amorphous Ge47Sb23S30 was studied in r²SCAN with HSE06's shift (remark: a learned potential made the glass; this method failed a lab check: Tauc gap, between like materials), where its calculated Tauc gap equals 0.398 eV. Within r²SCAN with HSE06's shift, amorphous Ta₁₆.₃Bi₁₁.₄Ti₄.₉O₆₇.₅ (remark: a learned potential made the glass) is found to have a calculated Tauc gap of 4.04 eV and a refractive index at 633 nm of 2.301. amorphous Zr51Ti32Ba17 oxide was studied in r²SCAN with HSE06's shift (remark: a learned potential made the glass), where its calculated Tauc gap equals 4.56 eV and its refractive index at 633 nm equals 2.127. amorphous Ti₂₆.₂Pb₁₀.₇O₆₃.₁ was studied in r²SCAN with HSE06's shift (remark: a learned potential made the glass), where its calculated Tauc gap equals 3.65 eV and its refractive index at 633 nm equals 2.399. Within r²SCAN with HSE06's shift, amorphous GeSbSeS (atomic ratio Ge:Sb:Se:S = 10:28:52:10) (remark: a learned potential made the glass; this method failed a lab check: Tauc gap, between like materials) is found to have a calculated Tauc gap of 1.72 eV. amorphous Ti90W10 oxide was studied in r²SCAN with HSE06's shift (remark: a learned potential made the glass), where its calculated Tauc gap equals 3.88 eV and its refractive index at 633 nm equals 2.387. amorphous B₃₁.₈Na₁₃.₆O₅₄.₅ was studied in r²SCAN with HSE06's shift (remark: a learned potential made the glass), where its calculated Tauc gap equals 6.79 eV and its refractive index at 633 nm equals 1.502. Within r²SCAN with HSE06's shift, amorphous GeTeS (atomic ratio Ge:Te:S = 50:45:5) (remark: a learned potential made the glass; this method failed a lab check: Tauc gap, between like materials) is found to have a calculated Tauc gap of 0.413 eV. amorphous Si–Al–O–N (33.1 at.% Si, 7.3 at.% Al, 25.1 at.% O and 34.6 at.% N) was studied in r²SCAN with HSE06's shift (remark: a learned potential made the glass), where its calculated Tauc gap equals 5.21 eV and its refractive index at 633 nm equals 1.841. Within r²SCAN with HSE06's shift, amorphous B–Y–Si–Al–O–N (22.9 at.% B, 9.9 at.% Y, 8.2 at.% Si, 2.2 at.% Al, 32.4 at.% O and 24.4 at.% N) (remark: a learned potential made the glass) is found to have a calculated Tauc gap of 4.72 eV and a refractive index at 633 nm of 1.841. Within r²SCAN with HSE06's shift, amorphous Nb₁₆Hf₈La₈O₆₈ (remark: a learned potential made the glass) is found to have a calculated Tauc gap of 4.39 eV and a refractive index at 633 nm of 2.142. Within r²SCAN with HSE06's shift, amorphous Sn₂₃In₈.₈Ga₃.₅O₆₄.₆ (remark: a learned potential made the glass) is found to have a calculated Tauc gap of 2.25 eV and a refractive index at 633 nm of 2.081. Within r²SCAN with HSE06's shift, amorphous Si–Al–Y–O–N (21.4 at.% Si, 11.3 at.% Al, 4.9 at.% Y, 53.1 at.% O and 9.4 at.% N) (remark: a learned potential made the glass) is found to have a calculated Tauc gap of 5.43 eV and a refractive index at 633 nm of 1.683. Within r²SCAN with HSE06's shift, amorphous Si₁₉.₃La₁₄.₃Ti₂.₁O₆₄.₃ (remark: a learned potential made the glass) is found to have a calculated Tauc gap of 5.29 eV and a refractive index at 633 nm of 1.799. Within r²SCAN with HSE06's shift, amorphous Si69Ca31 oxynitride with 45% N (remark: a learned potential made the glass) is found to have a calculated Tauc gap of 5.14 eV and a refractive index at 633 nm of 1.812. Within r²SCAN with HSE06's shift, amorphous Ta58Ge25Zn9Al8 oxide (remark: a learned potential made the glass) is found to have a calculated Tauc gap of 4.90 eV and a refractive index at 633 nm of 1.963.